Compound	Symmetry	Case	Functional	Remark	Result
CdAs2	I4122	at 600 K	r2SCAN+rVV10	-	median group speed of heat-carrying modes in the direction of best heat conduction 1.7 km/s; median phonon lifetime (heat-carrying modes, κ_max direction) 7.3 ps
beta-PbO	Pbcm, No. 57	mobile electrons	HSE06 + spin-orbit coupling	-	maximum power factor divided by relaxation time at 300 K 9.7 ×10¹⁰ W/(m K² s); maximum power factor divided by relaxation time at 600 K 27 ×10¹⁰ W/(m K² s); maximum power factor divided by relaxation time at 900 K 46 ×10¹⁰ W/(m K² s)
AlSiP3	Pnma	-	DFT (r2SCAN)	-	high-frequency dielectric constant 12.0; ionic contribution to the dielectric constant 5.44; refractive index 3.46; birefringence magnitude 0.121; optical reflectivity at photon energies below Eg 0.304; electronic polarizability 16.7 Å³ per formula unit
Ir3Si4	Pnma	-	DFT (r2SCAN)	without LO-TO splitting	maximum zone-center phonon frequency (no LO-TO splitting) 485 cm⁻¹
Cs4Bi2CdCl12	R-3m, No. 166	-	r2SCAN+rVV10	-	average on-site force constant of Cs 18 N/m; average on-site force constant of Bi 164 N/m; average on-site force constant of Cd 101 N/m; average on-site force constant of Cl 50 N/m
Ni2Sc2O7	Fd-3m, No. 227	-	r2SCAN+U	-	mean linear thermal expansivity at 100 K 2.7 10⁻⁶/K; mean linear thermal expansivity at 200 K 5.7 10⁻⁶/K; mean linear thermal expansivity at 300 K 7.5 10⁻⁶/K; mean linear thermal expansivity at 400 K 8.5 10⁻⁶/K; mean linear thermal expansivity at 500 K 9.0 10⁻⁶/K; mean linear thermal expansivity at 700 K 9.6 10⁻⁶/K
Sr3Ga2N4	Pnna, No. 52	T/K = 600	DFT (r2SCAN)	-	phononic part of the thermal conductivity for heat flow along the crystallographic a axis 1.6 W m-1 K-1; κ_lat (b axis) 2.0 W m-1 K-1; lattice thermal conductivity along [001] 1.3 W m-1 K-1
C4H14CaN2O7	P-1	holes	HSE06 + spin-orbit coupling	-	thermopower at 300 K for a doping level of 1e+18 cm⁻³ 687 μV/K; thermopower at 300 K for a doping level of 1e+19 cm⁻³ 488 μV/K; thermopower at 300 K for a doping level of 1e+20 cm⁻³ 292 μV/K; thermopower at 300 K for a doping level of 1e+21 cm⁻³ 103 μV/K
Ba3SrO4	Cmmm	-	DFT (r2SCAN)	-	formation energy relative to the convex hull 24 meV/atom; atomization energy per atom 5.20 eV atom⁻¹; density 5.77 g cm⁻³
Ti2VC2	C2/m, No. 12	-	DFT (r2SCAN)	-	r.m.s. amplitude of vibration of titanium parallel to the a axis at 298 K 0.053 angstrom; b-axis RMS displacement of Ti at 298 K 0.053 angstrom; root-mean-square displacement of titanium along the c axis at 298 K 0.054 angstrom; r.m.s. amplitude of vibration of vanadium parallel to the a axis at 298 K 0.056 angstrom; b-axis RMS displacement of V at 298 K 0.066 angstrom; root-mean-square displacement of vanadium along the c axis at 298 K 0.055 angstrom
Ag2As3	C2/m, No. 12	mobile electrons	r2SCAN + spin-orbit coupling	The undoped crystal's own electrons and holes change the coefficient by 10 μV/K or more up to 10¹⁹ per cm³ at 600 K and up to 10¹⁹ at 900 K, and the second set's often at heavier doping and lower temperature too. Those values hang on the gap, and on giving electrons and holes the same relaxation time. r2SCAN usually makes a gap too narrow. HSE06 gives these bands a gap of 0.75 eV	thermopower at 900 K for a doping level of 1e+18 cm⁻³ -153 μV/K; thermopower at 900 K for a doping level of 1e+19 cm⁻³ -219 μV/K; thermopower at 900 K for a doping level of 1e+20 cm⁻³ -216 μV/K; thermopower at 900 K for a doping level of 1e+21 cm⁻³ -71 μV/K
HfAuAl	F-43m, No. 216	-	DFT (r2SCAN)	-	static dielectric constant ε0 20.9
La4O4Se3	Amm2	-	DFT (r2SCAN)	-	main Raman peak position 206 cm⁻¹; integrated intensity of the strongest Raman line as a percentage of the total 75; differential Raman cross section per unit volume of the strongest line 160000 ×10⁻⁹ per cm per sr; combined scattering efficiency of all Raman-active modes 210000 ×10⁻⁹ per cm per sr; average electronic dielectric constant 7.12
quartz-type BPO4	P3121, No. 152	T/K = 300	DFT (r2SCAN)	-	median group speed of heat-carrying modes in the direction of best heat conduction 4.1 km/s; median phonon lifetime (heat-carrying modes, κ_max direction) 8.3 ps
ThCN	C2/m, No. 12	-	DFT (r2SCAN)	-	average on-site force constant of Th 267 N/m; average on-site force constant of C 460 N/m; average on-site force constant of N 176 N/m
In2CrTeO8	Cmmm, No. 65	-	DFT (r2SCAN)	-	r.m.s. amplitude of vibration of tellurium parallel to the a axis at 298 K 0.049 angstrom; b-axis RMS displacement of Te at 298 K 0.058 angstrom; root-mean-square displacement of tellurium along the c axis at 298 K 0.048 angstrom; r.m.s. amplitude of vibration of oxygen parallel to the a axis at 298 K 0.076 angstrom; b-axis RMS displacement of O at 298 K 0.090 angstrom; root-mean-square displacement of oxygen along the c axis at 298 K 0.067 angstrom